Sr2RhCd in P21/m by r2SCAN -> modulus of elasticity in shear 16 GPa, tensile modulus 42 GPa
AlS in P-3m1 by r2SCAN -> B<sub>0</sub> 23 GPa